Simulation summary

crystal	symmetry	functional	G [GPa]	tensile modulus [GPa]
SrTa2N3	P63/mcm	DFT (r2SCAN)	144	357
La4B2N5	C2/m	DFT (r2SCAN)	74	188
Zr4Zn2O	C2/m	DFT-PBEsol	65	167
LiNdTi2O6	Pmc21	r²SCAN+rVV10	76	195
BiAs2S4	P1	r²SCAN+rVV10	12	31
ordered Ge0.1875Si0.8125	P1	DFT (r2SCAN)	67	161
Zn3ScMo2O8	P-1	r²SCAN+U	57	154
TaNb4Se2S2	C2/m	DFT (r2SCAN)	65	167
Sr2Pt2Cd	Immm	r²SCAN+rVV10	30	79
ScAgGe	P-62m	DFT (r2SCAN)	60	150
zinc diazide (Zn(N3)2)	C2	DFT (r2SCAN)	8	21
magnesium pyrovanadate (Mg2V2O7)	P-1	DFT (r2SCAN)	44	113
Li2SrBr4	C2/m	r²SCAN+rVV10	5	14
BaSbSe2F	P-1	r²SCAN+rVV10	15	37
Ge2Te3	C2/m	DFT (r2SCAN)	5	12
Ti4C3S	P6_3/mmc	DFT (r2SCAN)	166	398
ordered Cd0.8Zn0.2Se	I-4	DFT (r2SCAN)	18	47
TaGeSi	P3212	DFT (r2SCAN)	136	326
Zr5CuSb3	P6_3/mcm	DFT (r2SCAN)	74	185
La3YSe6	R-3	r²SCAN+rVV10	15	41
Hf6O2N	P-31m	DFT (r2SCAN)	103	261
Cu7Ag	Pmmm	DFT (r2SCAN)	46	125
orthorhombic yttrium tungstate	Pbcn	DFT (r2SCAN)	17	44
Ru2O5	C2/c	DFT (r2SCAN)	97	245
Al2Se2S	Imm2	DFT (r2SCAN)	22	54
Ga2AlP3	I-4m2	DFT (r2SCAN)	56	138
titanium(IV) carbonate (Ti(CO3)2)	P2_1/c	DFT (r2SCAN)	27	65
Zr5GaSb3	P6_3/mcm	DFT (r2SCAN)	75	186
ordered Mg0.25Cd0.25Zn0.5O	I-42m	DFT (r2SCAN)	35	96
Mg3NiRh2	Cmmm	DFT-PBEsol	59	152
Sm6Ge3Se14	P3	r²SCAN+rVV10	30	78
YNiC2	Amm2	DFT-PBEsol	106	263